First-principles data

HgVF5 (C2/c, No. 15) by r²SCAN => highest spin moment of any atom 1.840 μ_B
Na2CdPbO4 (P2/m) by MACE-MPA-0 (machine-learned potential) => lowest ω_opt(Γ) (< 0 if imaginary) 60.57 cm^-1
HfTeHI (R3m) by SOGGA11 => orientationally averaged effective hole mass (harmonic average) 0.625 m0
LaAlP2O6 (R-3m, No. 166), at 5 GPa by PBEsol (remark: doubtful) => electron band mass 3.78 m0
CaRhCoP2 (I-4m2, No. 119), +1.5% biaxial (100) strain at constant perpendicular cell length by r²SCAN => calculated electronic band gap 0.00 eV
InAl3Sb4 (Fmmm, No. 69) by CHGNet 0.3.0 (machine-learned potential) (remark: doubtful) => cell volume per atom 25.6 Å³ per atom
Hf3NbRu3Co (Amm2, No. 38) by MACE-MPA-0 (machine-learned potential) => cell volume per atom 16.4 Å³ per atom
Ti3Pd4 (I4/mmm) by PET-OMat-S (machine-learned potential) (remark: doubtful: the cell is unstable against strain in DFT) => single-crystal elastic constant C44 68.46 GPa, νH 0.356
SrPtSn (P213) by MACE-MPA-0 (machine-learned potential) => bulk modulus B0 49 GPa
TiCu2Al (P4/mmm, No. 123) by LDA (remark: doubtful: it includes the strain energy of another functional's geometry) => formation enthalpy -0.20 eV/atom
Ag2Al2S3Te (C2), -0.8% uniaxial strain along [001] by r²SCAN => cell volume per atom 23.2 Å³ per atom
ZrPt3Ge2Si2 (Pm, No. 6), with the lattice vectors of ZrNi3Ge2Si2 by r²SCAN => calculated electronic band gap 0.00 eV